Simulation summary

crystal; symmetry; method; energy of formation [eV/atom]
CoRhPt2; Cmmm; r²SCAN; -0.1